When forsterite (Mg2O4Si) in Pnma is calculated with PBE, the electron band mass is 0.40 m₀.
When LaH2F in P6/mmm is calculated with r2SCAN, the electron band mass is 1.63 m₀.
We ran GLLB-SC on monoclinic CdS3Se3Zn5 in Cm and found that its electron band mass is 0.16 m₀.
We ran PBE on monoclinic CdMg2O4Zn in Pm ((001) in-plane biaxial strain of -0.8%) and found that its electron band mass is 0.25 m₀.
When Zr4N4SO in Cm is calculated with SCAN, the electron band mass is 0.68 m₀.
When rhombohedral Al2LaO6Y in R3 (fixed YLuAl2O6 cell) is calculated with PBEsol, the electron band mass is 0.81 m₀.
When orthorhombic O4SiTi in Cmmm is calculated with RPBE, the electron band mass is 0.83 m₀.
When trigonal AlGa2InTe4 in P3m1 is calculated with r2SCAN, the electron band mass is 0.29 m₀.
We ran PBEsol on LiCuS in F-43m and found that its electron band mass is 0.20 m₀.
When monoclinic AlCl8Ta in P2 is calculated with r2SCAN+rVV10 (remark: doubtful), the electron band mass is 4.28 m₀.
When monoclinic HfS8Sn2Zr in C2/m (+1% [010] uniaxial strain) is calculated with r2SCAN, the electron band mass is 0.24 m₀.
We ran PBE on monoclinic CuInO8W2 in P2 (remark: doubtful) and found that its electron band mass is 1.91 m₀.
We ran PBE on tetragonal MoO6W in P4/n (-0.75% [100] uniaxial strain) (remark: doubtful: the result may have an error that comes from the set-up or the analysis) and found that its electron band mass is 0.25 m₀.
When monoclinic Ge3HfO8 in P2 is calculated with PBEsol, the electron band mass is 0.33 m₀.
When rhombohedral BiFeO3 in R3c (at 10 GPa) is calculated with PBE, the electron band mass is 2.85 m₀.
When rhombohedral CsGeBr3 in R3m (+0.75% shear strain between [0001] and [11-20]) is calculated with PBEsol (remark: doubtful: the result may have an error that comes from the set-up or the analysis), the electron band mass is 0.11 m₀.